{"compound": "niobium diselenide", "space_group": "P6₃/mmc", "system": "ultrathin sheet, number of layers: 3", "method": "r²SCAN+D3(BJ)-ATM", "DOS within ~0.2 eV of E_F [states/eV per atom]": 0.885}
{"compound": "alpha-manganese telluride", "system": "(101̄0) slab, 11.0 Å thick film", "method": "DFT-LDA", "remark": "not the ground state", "DOS within ~0.2 eV of E_F [states/eV per atom]": 0.738, "near-E_F spin polarization [%]": -3.87, "maximum spin magnetic moment on a single atom [μ_B]": 4.103}
{"compound": "Ni₃Sn₂Sb₂", "space_group": "C2/m", "system": "(0 0 1) slab, 15.1 Å thick film", "method": "r2SCAN meta-GGA", "DOS within ~0.2 eV of E_F [states/eV per atom]": 0.412}
{"compound": "Hg₂PBr", "space_group": "R3m", "system": "ultrathin sheet, number of layers: 3", "method": "DFT-LDA", "DOS within ~0.2 eV of E_F [states/eV per atom]": 0.127}
{"compound": "tin carbide", "space_group": "P3m1", "system": "(112̄0) slab, 5.4 Å thick film", "method": "DFT (PBE)", "DOS within ~0.2 eV of E_F [states/eV per atom]": 0.449}
{"compound": "TiPtSe₂Te₂", "space_group": "Pm", "system": "ultrathin sheet, 1-layer", "method": "rev-vdW-DF2", "DOS within ~0.2 eV of E_F [states/eV per atom]": 0.348}
{"compound": "VPBr", "space_group": "P3m1", "system": "ultrathin sheet, 1-layer", "method": "optB88-vdW", "DOS within ~0.2 eV of E_F [states/eV per atom]": 0.866, "near-E_F spin polarization [%]": 99.96, "maximum spin magnetic moment on a single atom [μ_B]": 1.029}
{"compound": "CaIn₂", "space_group": "P6₃/mmc", "system": "(112̄0) slab, 7.3 Å thick film", "method": "DFT-LDA", "remark": "doubtful", "DOS within ~0.2 eV of E_F [states/eV per atom]": 0.594}
{"compound": "MgSiTe3", "space_group": "R3m", "method": "DFT-LDA", "DOS within ~0.2 eV of E_F [states/eV per atom]": 0.499}
{"compound": "C49 TiSi2", "space_group": "Cmcm", "method": "DFT-LDA", "DOS within ~0.2 eV of E_F [states/eV per atom]": 0.273}
{"compound": "NbWS₄", "space_group": "Cm", "method": "optB88-vdW", "DOS within ~0.2 eV of E_F [states/eV per atom]": 0.448}
{"compound": "NiFe", "space_group": "R3̄m", "system": "(101̄0) slab, 3.6 Å thick film", "method": "DFT (PBEsol)", "DOS within ~0.2 eV of E_F [states/eV per atom]": 1.193, "near-E_F spin polarization [%]": -70.44, "maximum spin magnetic moment on a single atom [μ_B]": 2.848}
{"compound": "ordered NiGe₀.₅Si₀.₅", "space_group": "P2₁", "system": "(1 0 0) slab, 14.0 Å thick film", "method": "DFT (PBE)", "DOS within ~0.2 eV of E_F [states/eV per atom]": 0.423}
{"compound": "W₃GeSi₅", "space_group": "Fmm2", "system": "(0 1 0) slab, 13.7 Å thick film", "method": "DFT-LDA", "DOS within ~0.2 eV of E_F [states/eV per atom]": 0.462}
{"compound": "Ta₂WMo₂", "space_group": "C2/m", "system": "(1 0 0) slab, 13.1 Å thick film", "method": "DFT (PBE)", "DOS within ~0.2 eV of E_F [states/eV per atom]": 0.753}
{"compound": "Sr₂CuO₄", "space_group": "I4/mmm", "system": "(0 0 1) slab, 18.1 Å thick film", "method": "DFT (PBE)", "remark": "doubtful", "DOS within ~0.2 eV of E_F [states/eV per atom]": 0.332}